ωB97M-V/C-PCM//B3LYP-D4 run on Ge–H bond cleavage in the germanium cluster model GeH2(GeH3)-H by OH⁻ in aqueous solution, 3 more waters included explicitly, 1 mol dm⁻³ etchant, proceeds directly with no adduct (remark: this method missed its lab check; no saddle was found, so a constrained structure stands in for it) finished: Gibbs energy of the first transition state relative to the separated reactants (Ge-O forms, Ge-H breaks and H transfer, 25 °C) = 121.9 kJ/mol
LC-ωPBE-D3(BJ)/SMD//B3LYP-D4 run on aqueous-phase acid hydrolysis by H3O⁺ of the Si–O linkage in gallium silicate modeled as the cluster Si(OH)3-OGa(OH)2(H2O), plus 3 explicit H2O, etchant conc. 1 M, proceeding associatively (remark: this method missed its lab check; in ωB97M-V/SMD it lies below a neighboring minimum, so is no barrier from that side; includes the metal's uptake of water; the metal may hold too few waters; forms with a further bridge, which can be much lower, were left out) finished: Gibbs energy of the first transition state relative to the separated reactants (Si-O forms, 25 °C) = 52.7 kJ/mol
ωB97M-V/SMD//B3LYP-D4 run on Ge–H bond cleavage in the germanium cluster model Ge(GeH3)2(OH)-H by HF2⁻ in aqueous solution, plus 3 explicit H2O, etchant conc. 1 M, proceeding associatively (remark: this method missed its lab check; no saddle was found, so a constrained structure stands in for it) finished: Gibbs energy of the first transition state relative to the separated reactants (Ge-F forms, 25 °C) = 57.9 kJ/mol
LC-ωPBE-D3(BJ)/SMD//B3LYP-D4 run on Ge–H bond rupture by F⁻(aq) in the Ge model cluster Ge(GeH3)2(OH)–H, 3 more waters included explicitly, 1 mol dm⁻³ etchant, proceeds directly with no adduct (remark: this method missed its lab check; no saddle was found, so a constrained structure stands in for it) finished: Gibbs energy of the first transition state relative to the separated reactants (Ge-F forms and Ge-H breaks, 25 °C) = 156.8 kJ/mol
ωB97M-V/C-PCM//B3LYP-D4 run on aqueous oxidation of the Si-Si bond of SiH(GeH3)(SiH3)-SiH3 (a cluster model of SiGe) by HO2⁻, stepwise oxidative pathway, 1 M etchant, 3 added explicit waters (remark: this method missed its lab check; the vibrations don't confirm a saddle) finished: Gibbs energy of the first transition state relative to the separated reactants (Si-O forms, 25 °C) = 31.1 kJ/mol
ωB97M-V/C-PCM//B3LYP-D4 run on aqueous oxidation of the Si-Si bond of SiH(OSiH3)2-SiH3 (a cluster model of silicon's native oxide) by HO2⁻, stepwise oxidative pathway, 1 M etchant, 3 added explicit waters (remark: this method missed its lab check; no saddle was found, so a constrained structure stands in for it; in ωB97M-V/SMD it lies below a neighboring minimum, so is no barrier from that side) finished: Gibbs energy of the first transition state relative to the separated reactants (Si-O forms, 25 °C) = 20.4 kJ/mol
r2SCAN-D4/SMD//B3LYP-D4 run on aqueous oxidation of the Si-H bond of Si-H at a corner of a ten-atom cage cut from silicon and capped with H, as on a (111) face (a cluster model of silicon) by H2O2, stepwise oxidative pathway, 1 M etchant, 3 added explicit waters (remark: this method missed its lab check; in ωB97M-V/SMD it lies below a neighboring minimum, so is no barrier from that side) finished: Gibbs energy of the first transition state relative to the separated reactants (Si-O forms and 2 H transfers, 25 °C) = 88.0 kJ/mol
PBE0-D3(BJ)/SMD//B3LYP-D4 run on aqueous cleavage of the B-N bond of B(OH)2-NHB(NH2)2 (a cluster model of boron nitride) by water, associative route in pure H₂O, 3 explicit waters in addition to the reactants (remark: this method missed its lab check; in ωB97M-V/SMD it lies below a neighboring minimum, so is no barrier from that side) finished: Gibbs energy of the first transition state relative to the separated reactants (B-O forms, 25 °C) = 57.7 kJ/mol
LC-ωPBE-D3(BJ)/SMD//B3LYP-D4 run on wet-etch step in which H3PO4 in water breaks the Si-O bond of the SiO2 cluster model SiF3-OSi(OSiH3)3, plus 3 explicit H2O, etchant conc. 1 M, proceeding associatively (remark: this method missed its lab check; in ωB97M-V/SMD it lies below a neighboring minimum, so is no barrier from that side) finished: Gibbs energy of the first transition state relative to the separated reactants (Si-O forms, 25 °C) = 19.7 kJ/mol, Gibbs energy of the second transition state relative to the separated reactants (H transfer, 25 °C) = 29.2 kJ/mol
r2SCAN-D4/SMD//B3LYP-D4 run on hydrolysis of the Si–H bond of the silicon cluster model Si(SiH3)3-H in water, associative route in pure H₂O, 3 explicit waters in addition to the reactants (remark: this method missed its lab check; in ωB97M-V/SMD it lies below a neighboring minimum, so is no barrier from that side) finished: Gibbs energy of the first transition state relative to the separated reactants (Si-O forms and 2 H transfers, 25 °C) = 108.3 kJ/mol
r2SCAN-D4/SMD//B3LYP-D4 run on the aqueous cleavage of the Si-O bond of SiF3-OSi(OH)3 (a cluster model of SiO2) by water (helped by H2PO4⁻), 3 further explicit waters, etchant at 1 mol/L, associative path (remark: this method missed its lab check; the vibrations don't confirm a saddle) finished: Gibbs energy of the first transition state relative to the separated reactants (Si-O forms, 25 °C) = 3.3 kJ/mol
ωB97M-V/SMD//B3LYP-D4 run on aqueous cleavage of the Si-Si bond of Si(OSiH3)3-SiH3 (a cluster model of silicon under its native oxide) by F⁻, plus 3 explicit H2O, etchant conc. 1 M, proceeding associatively (remark: this method missed its lab check; in ωB97M-V/SMD it lies below a neighboring minimum, so is no barrier from that side) finished: Gibbs energy of the first transition state relative to the separated reactants (Si-F forms, 25 °C) = 38.4 kJ/mol
r2SCAN-D4/SMD//B3LYP-D4 run on aqueous cleavage of the B-O bond of [B(OH)F2-OSiH3]⁻ (a cluster model of borosilicate glass) by water, 3 further explicit waters, in pure water, dissociative path (remark: this method missed its lab check; no saddle was found, so a constrained structure stands in for it) finished: Gibbs energy of the first transition state relative to the separated reactants (B-O breaks, 25 °C) = 90.6 kJ/mol
PBE0-D3(BJ)/SMD//B3LYP-D4 run on aqueous cleavage of the Ge-Ge bond of GeH2(GeH3)-GeH3 (a cluster model of germanium) by HO2⁻ (keeping its O-O bond), 3 more waters included explicitly, 1 mol dm⁻³ etchant, proceeds directly with no adduct (remark: this method missed its lab check; no saddle was found, so a constrained structure stands in for it; a structure keeps a stray imaginary mode) finished: Gibbs energy of the first transition state relative to the separated reactants (Ge-O forms and Ge-Ge breaks, 25 °C) = 102.9 kJ/mol
DLPNO-CCSD(T)/CBS//B3LYP-D4 plus ωB97M-V/SMD solvation run on the aqueous cleavage of the Si-C bond of SiF3-CH3 (a cluster model of a low-k organosilicate) by F⁻, 1 further explicit water, etchant at 1 mol/L, associative path (remark: this method missed its lab check; no saddle was found, so a constrained structure stands in for it; in ωB97M-V/SMD it lies below a neighboring minimum, so is no barrier from that side; with so few waters the separated reactants lie too high, so the etchant seems too reactive) finished: Gibbs energy of the first transition state relative to the separated reactants (Si-F forms, 25 °C) = 27.0 kJ/mol
ωB97M-V/SMD//B3LYP-D4 run on reaction GeH3-OH + HF + H3O⁺ (Ge–O cleavage, aq), associative route in 1 M pre-associated etchant with 3 extra explicit solvent waters (remark: this method missed its lab check; in ωB97M-V/SMD it lies below a neighboring minimum, so is no barrier from that side) finished: Gibbs energy of the first transition state relative to the separated reactants (Ge-F forms and H transfer, 25 °C) = 11.1 kJ/mol
ωB97M-V/SMD//B3LYP-D4 run on Si-N bond scission by aqueous H3PO4 in Si(NHSiH3)2(OH)-NHSiH3 (a model cluster for Si3N4), plus 3 explicit H2O, etchant conc. 1 M, proceeding associatively (remark: this method missed its lab check; the vibrations don't confirm a saddle) finished: Gibbs energy of the first transition state relative to the separated reactants (Si-O forms, 25 °C) = 43.0 kJ/mol
LC-ωPBE-D3(BJ)/SMD//B3LYP-D4 run on HF-promoted aqueous hydrolysis of the Si-Si bond of Si(OH)3-SiH3 (Si cluster model), plus 3 explicit H2O, etchant conc. 1 M, proceeding associatively (remark: this method missed its lab check; in ωB97M-V/SMD it lies below a neighboring minimum, so is no barrier from that side) finished: Gibbs energy of the first transition state relative to the separated reactants (Si-O forms, 25 °C) = 73.6 kJ/mol
LC-ωPBE-D3(BJ)/SMD//B3LYP-D4 run on aqueous reaction Si(CH3)(OH)2-OSi(OH)3 + H2O (Si–O cleavage, low-k organosilicate cluster model), associative route in pure H₂O, 3 explicit waters in addition to the reactants (remark: this method missed its lab check; in ωB97M-V/SMD it lies below a neighboring minimum, so is no barrier from that side) finished: Gibbs energy of the first transition state relative to the separated reactants (Si-O forms and 2 H transfers, 25 °C) = 97.7 kJ/mol, Gibbs energy of the second transition state relative to the separated reactants (Si-O breaks and H transfer, 25 °C) = 102.0 kJ/mol
ωB97M-V/C-PCM//B3LYP-D4 run on oxidation of the Ge–H bond in the SiGe cluster model GeH(SiH3)F–H by HO2⁻ in water, stepwise oxidative pathway, 1 M etchant, 3 added explicit waters (remark: this method missed its lab check; no saddle was found, so a constrained structure stands in for it) finished: Gibbs energy of the first transition state relative to the separated reactants (Ge-O forms, 25 °C) = 22.6 kJ/mol
ωB97M-V/SMD//B3LYP-D4 run on water-induced splitting of the Si–N linkage of Si(OH)3-N(SiH3)2 (a molecular model of silicon nitride) in aqueous media, associative route in pure H₂O, 3 explicit waters in addition to the reactants (remark: this method missed its lab check; in ωB97M-V/SMD it lies below a neighboring minimum, so is no barrier from that side) finished: Gibbs energy of the first transition state relative to the separated reactants (Si-O forms and 2 H transfers, 25 °C) = 95.0 kJ/mol
ωB97M-V/SMD//B3LYP-D4 run on aqueous cleavage of the Si-O bond of Si(CH3)3-OSi(OH)3 (a cluster model of a silylated oxide or low-k film) by H2O2 (keeping its O-O bond), plus 3 explicit H2O, etchant conc. 1 M, proceeding associatively (remark: this method missed its lab check; in ωB97M-V/SMD it lies below a neighboring minimum, so is no barrier from that side) finished: Gibbs energy of the first transition state relative to the separated reactants (Si-O forms and 2 H transfers, 25 °C) = 134.1 kJ/mol, Gibbs energy of the second transition state relative to the separated reactants (Si-O breaks and 2 H transfers, 25 °C) = 135.2 kJ/mol
LC-ωPBE-D3(BJ)/SMD//B3LYP-D4 run on the aqueous oxidation of the Si-Si bond of Si(SiH3)2(OH)-SiH3 (a cluster model of silicon) by H2O2, 3 further explicit waters, etchant at 1 mol/L, multistep oxidation (remark: this method missed its lab check; in ωB97M-V/SMD it lies below a neighboring minimum, so is no barrier from that side) finished: Gibbs energy of the first transition state relative to the separated reactants (Si-O forms and H transfer, 25 °C) = 82.2 kJ/mol
LC-ωPBE-D3(BJ)/SMD//B3LYP-D4 run on aqueous cleavage of the Hf-N bond of Hf(NH2)3-NHHf(NH2)3 (a cluster model of a nitrogen-rich nitride of Hf) by HF2⁻, 3 additional explicit waters, etchant concentration 1 mol/L, via initial coordination of the entering group to the metal (remark: this method missed its lab check; in ωB97M-V/SMD it lies below a neighboring minimum, so is no barrier from that side; includes the metal's uptake of water; the metal may hold too few waters; forms with a further bridge, which can be much lower, were left out) finished: Gibbs energy of the first transition state relative to the separated reactants (Hf-F forms, 25 °C) = -337.1 kJ/mol
LC-ωPBE-D3(BJ)/SMD//B3LYP-D4 run on the aqueous cleavage of the Si-C bond of SiF3-CH3 (a cluster model of a low-k organosilicate) by HF, 1 further explicit water, etchant at 1 mol/L, associative path (remark: this method missed its lab check; in ωB97M-V/SMD it lies below a neighboring minimum, so is no barrier from that side) finished: Gibbs energy of the first transition state relative to the separated reactants (Si-F forms and H transfer, 25 °C) = 50.6 kJ/mol
r2SCAN-D4/SMD//B3LYP-D4 run on reaction GeH(SiH3)(OH)-H + F⁻ (Ge-H cleavage, aqueous, SiGe cluster model), plus 3 explicit H2O, etchant conc. 1 M, proceeding associatively (remark: this method missed its lab check; no saddle was found, so a constrained structure stands in for it) finished: Gibbs energy of the first transition state relative to the separated reactants (Ge-F forms, 25 °C) = 63.5 kJ/mol, Gibbs energy of the second transition state relative to the separated reactants (Ge-H breaks, 25 °C) = 136.5 kJ/mol
ωB97M-V/C-PCM//B3LYP-D4 run on the aqueous cleavage of the Si-O bond of SiF3-OSi(OH)3 (a cluster model of SiO2) by H2SO4, 3 further explicit waters, etchant at 1 mol/L, its parts already together, associative path (remark: this method missed its lab check; no saddle was found, so a constrained structure stands in for it) finished: Gibbs energy of the first transition state relative to the separated reactants (Si-O forms, 25 °C) = 39.6 kJ/mol
PBE0-D3(BJ)/SMD//B3LYP-D4 run on aqueous InCl2(H2O)-SbH2 + OH⁻ reaction (In–Sb cleavage, InSb cluster model), reactants plus 3 explicit H2O, etchant conc. 1 M, hydrolysis route (remark: this method missed its lab check; no saddle was found, so a constrained structure stands in for it; includes the metal's uptake of water; the metal may hold too few waters) finished: Gibbs energy of the first transition state relative to the separated reactants (In-Sb breaks, 25 °C) = 86.8 kJ/mol
ωB97M-V/C-PCM//B3LYP-D4 run on splitting of the SiF2-Si bond by OH⁻ at a (100)-type edge atom of a water-solvated ten-atom silicon cage with dangling bonds saturated by hydrogen, plus 3 explicit H2O, etchant conc. 1 M, proceeding associatively (remark: this method missed its lab check; no saddle was found, so a constrained structure stands in for it) finished: Gibbs energy of the first transition state relative to the separated reactants (Si-O forms and H transfer, 25 °C) = 43.7 kJ/mol, Gibbs energy of the second transition state relative to the separated reactants (Si-Si breaks, 25 °C) = -48.8 kJ/mol
LC-ωPBE-D3(BJ)/SMD//B3LYP-D4 run on Ge-O scission by H3PO4 (aqueous, Ge cluster model Ge(GeH3)3-OH), plus 3 explicit H2O, etchant conc. 1 M, proceeding associatively (remark: this method missed its lab check; no saddle was found, so a constrained structure stands in for it) finished: Gibbs energy of the first transition state relative to the separated reactants (Ge-O forms, 25 °C) = 47.8 kJ/mol
r2SCAN-D4/SMD//B3LYP-D4 run on Ge–Si oxidation by H2O2(aq) in SiGe modeled as the GeH(SiH3)F-SiH3 cluster, stepwise oxidative pathway, 1 M etchant, 3 added explicit waters (remark: this method missed its lab check; in ωB97M-V/SMD it lies below a neighboring minimum, so is no barrier from that side) finished: Gibbs energy of the first transition state relative to the separated reactants (Si-O forms and 2 H transfers, 25 °C) = 57.8 kJ/mol
r2SCAN-D4/SMD//B3LYP-D4 run on wet-etch step in which H3PO4 in water breaks the Si-O bond of the SiO2 cluster model Si(OSiH3)3-OSiH3, plus 3 explicit H2O, etchant conc. 1 M, proceeding associatively (remark: this method missed its lab check; in ωB97M-V/SMD it lies below a neighboring minimum, so is no barrier from that side) finished: Gibbs energy of the first transition state relative to the separated reactants (Si-O forms, 25 °C) = 61.0 kJ/mol, Gibbs energy of the third transition state relative to the separated reactants (Si-O breaks, 25 °C) = 76.7 kJ/mol